Calculated properties

Crystal	Space group	Case	Method	Remark	Result
zincblende Al0.75Sc0.25N with 8.33% Y cation substitution	-	cell and ions relaxed to zero stress, single Al32Sc12Y4N48 SQS cell	r²SCAN	not checked against measurements	unit-cell edge length a 4.568 angstrom
zinc-blende GaAs	F-43m	interstitial H, charge -1	r²SCAN	-	on-site IFC of H (softest axis) 2.1 eV/Å²; middle eigenvalue of the on-site force-constant matrix of H 2.1 eV/Å²; on-site IFC of H (stiffest axis) 8.4 eV/Å²
TiSi2	Fddd	Zr on Si's site, with a the shortest axis and c the longest	RPBE + defect scattering theory	not checked against measurements	Δρ0,avg/c in the dilute limit 33.4 μΩ cm per at.%
amorphous SiO2 with 4.1 OH per nm²	-	N atom (in a molecule with no bond to the surface; bonded to N and C; accepting an H bond from O) of intact adsorbed benzotriazole, coverage 0.69 per nm²	HSE06 ΔSCF on r²SCAN+rVV10 geometries	not checked against measurements; one small patch, and a learned potential made the glass; the surface is metastable, as it has a lower form	core-level N 1s binding-energy shift (relative to N bonded to N and C in gaseous benzotriazole) 0.28 eV
gas-phase dissociative electron attachment e⁻ + TiCl3(OEt) → TiCl3 + OEt⁻	-	-	r²SCAN-D4//ωB97X-D3(BJ)	not checked against measurements	thermochemical threshold Eth(0 K) 2.67 eV
InGaZnO4 in a low-density amorphous state at 5.24 g/cm³	-	In atom (bonded to 5 O; 3.47 Å from the defect) at interstitial H (charge -1; as a hydroxyl; nearest metals Zn at 2.4 Å, Zn at 2.4 Å, Ga at 2.6 Å, In at 2.9 Å and In at 3.5 Å)	HSE06 on r²SCAN geometries	such values missed their lab check, which had only other elements; a learned potential made the glass; it may ionize in a larger cell; metals trap two of the electrons, and in HSE06 such forms are almost never as stable as charge +1	¹¹⁵In quadrupolar coupling constant C_Q -431 MHz
elementary step CCCCC* → CCCC* + C* on Al3Sc(111) with mixed Al/Sc termination	-	-	optB88-vdW//rev-vdW-DF2	not checked against measurements; an adsorbed atom has sunk below the surface	ΔrE for separately adsorbed species -0.22 eV
Si–N bond cleavage in SiF3-NH2 (silicon nitride cluster model) via acid hydrolysis with aqueous H3O⁺	-	explicit solvation by 3 further H2O, 1 mol dm⁻³ etchant, by an associative mechanism	ωB97M-V/C-PCM//B3LYP-D4	this method missed its lab check; probably too high, as the hydronium must stay beside the bond	complexation free energy at 25 °C (reactant complex minus separated reactants) 41.0 kJ mol⁻¹; activation free energy ΔG‡ from the isolated reactants to TS1 at 25 °C (H transfer with formation of the Si-O bond) 72.1 kJ mol⁻¹; free-energy difference at 25 °C (first intermediate, an adduct, minus separated reactants) 46.5 kJ mol⁻¹; relative Gibbs energy of the adduct INT2 (25 °C, separated reactants as zero) -15.1 kJ mol⁻¹; G_rel of the 3rd intermediate (adduct, T = 25 °C, zero at isolated reactants) -21.1 kJ mol⁻¹; Gibbs energy of the fourth transition state relative to the separated reactants (Si-N breaks and 3 H transfers, 25 °C) 23.9 kJ/mol
Ru(0001) slab with H adatoms in threefold fcc sites at full monolayer coverage	-	N atom (in C8H25MoN4; bonded to H, 2 C and Mo) of reacted Mo(NMe2)4 (turned into C8H25MoN4 (with H from the slab, on Ru)), adsorbate coverage of 0.99 per nm²	RPBE ΔSCF on r²SCAN+rVV10 geometries	its lab check passed, but had no case like this; other products may be lower	binding energy of the N 1s photoemission line (zero at the Fermi level, calibrated using one measured line) 399.59 eV
AlH2Cl(a) → AlHCl(a) + H(a) on IrAl(110)-Al/Ir	-	-	harmonic transition-state theory on r²SCAN+rVV10//rev-vdW-DF2	the same calculation in rev-vdW-DF2 missed its lab check on barriers; a bond is so stretched that an adsorbate may be little more than its pieces	decadic logarithm of the forward rate coefficient in s⁻¹ at 200 °C 13.0; decadic logarithm of the forward rate coefficient in s⁻¹ at 300 °C 13.1; decadic logarithm of the forward rate coefficient in s⁻¹ at 400 °C 13.1; log10 of the reverse rate constant in s⁻¹ at 300 °C, per site at unit coverages 10.5
the aqueous cleavage of the B-N bond of B(OH)2-NHB(NH2)2 (a cluster model of boron nitride) by HF2⁻	-	3 further explicit waters, etchant at 1 mol/L, associative path	PBE0-D3(BJ)/SMD//B3LYP-D4	this method missed its lab check	Gibbs free energy of the product complex relative to the separated reactants at 25 °C -9.9 kJ mol⁻¹
diamond cubic Si	-	B_Si-Li_i complex, charge 0, C3v symmetry, atom: the defect's Li, with 1 B and 9 Si as neighbours	r²SCAN	-	Einstein frequency along the stiffest axis (all other atoms fixed) 429 cm^-1; second-highest vibrational wavenumber from the single-atom partial Hessian (all other atoms frozen) 427 cm^-1; single-atom vibrational frequency in the softest direction with all other atoms frozen 418 cm^-1